- amorphous SiO2 surface bearing 4.1 OH groups per nm², butanethiol adsorbed, 1.45 nm² cell: transition-state theory on r2SCAN+rVV10 (remark: not checked against measurements; one patch of a glass that a learned potential made; the slab has a lower form) Arrhenius E_des for intact molecular desorption at 250 °C 0.82 eV, log10(A_des / s⁻¹) for molecular desorption at 250 °C 17.4, log10 of the rate coefficient for molecular desorption in s⁻¹ at 150 °C 7.6, log10 of the rate coefficient for molecular desorption in s⁻¹ at 250 °C 9.5, log10 of the rate coefficient for molecular desorption in s⁻¹ at 350 °C 10.8, log10 of the rate coefficient for molecular desorption in s⁻¹ at 450 °C 11.7
- the gas-phase dissociative electron attachment e⁻ + GeH2(AsH3) → GeH(AsH3) + H⁻: ωB97M-V//ωB97X-D3(BJ) (remark: not checked against measurements) thermochemical threshold Eth(0 K) 2.17 eV